Computed values

Compound, Symmetry, Case, Functional, Remark, Result
Sr2LaNi4O8, "Amm2, orthorhombic", -, PBE+U, -, heat of formation -2.05 eV per atom
PtCoSi2, "Pmc21, orthorhombic", -, PBE, -, a-axis lattice constant 3.395 angstrom; length of lattice vector b 5.960 angstrom; lattice parameter c 5.320 angstrom; calculated density 9.569 g/cm^3; ⟨dNN⟩ 2.309 angstrom; distance from cobalt to the closest atom in its first coordination shell 2.278 angstrom
YSc2InN4, P4mm, "-2.25% biaxial strain in the (001) plane, other dimensions held", r2SCAN, without LO-TO splitting, highest phonon wavenumber at q = 0 (without LO–TO splitting) 628 cm^-1
NbSn2STe4Se, -, sheet, revPBE, -, calculated Eg 0.00 eV
ordered HgSe0.2Te0.8, "I-4, tetragonal", -, Stillinger-Weber (force field), -, mean atomic volume 32.5 Å³/atom
Hf3ZrTi2N6, "P-1, triclinic", -, PET-OMat-S (machine-learned potential), -, K0 248 GPa
Bi2RuAlO6, "P4/mmm, tetragonal", -, PBEsol+U, -, mean atomic volume 11.3 Å³/atom
SnGeSe4, -, sheet, HSEsol, -, calculated Eg 0.86 eV
TiTaSiGe, "Pmmm, orthorhombic", "+2% uniaxial deformation along [100], cell otherwise fixed", LDA, -, density of electronic states g(E) within roughly 0.2 eV on either side of the Fermi level 0.503 states/eV per atom
ordered AlSb0.5As0.5, "P-4m2, tetragonal", -, LDA, without LO-TO splitting, highest phonon wavenumber at q = 0 (without LO–TO splitting) 364 cm^-1
willemite-II Si3N4, -, "+3% uniaxial deformation along [001], cell otherwise fixed", GFN1-xTB (tight binding), doubtful, directionally averaged hole effective mass (harmonic mean) 2.487 m₀
La2Ni5Cu5, "Amm2, orthorhombic", -, PBE, -, density of electronic states g(E) within roughly 0.4 eV on either side of the Fermi level 0.553 states/eV per atom
VMoN2, "P-6m2, hexagonal", -, PBEsol, -, calculated density 7.954 g/cm^3; ⟨dNN⟩ 2.088 angstrom; a-axis lattice constant 2.780 angstrom; lattice parameter c 10.91 angstrom; average distance from the V site to its 6 nearest neighbors 2.059 angstrom
rutile HfO2, -, -, revTPSS, -, structural energy difference relative to the P21/c form 60.81 meV/atom
rocksalt AgF, -, uniaxial [001] strain of +2.4%, revPBE, -, mean Fermi velocity ⟨vF⟩ 2.311 10⁵ m/s
K2ClBr, R-3m, "+2.25% biaxial strain in the (0001) plane, other dimensions held", PBEsol, -, ΔE vs. the undeformed cell 2.158 meV/atom; mean in-plane normal stress in the tension-positive convention 0.786 GPa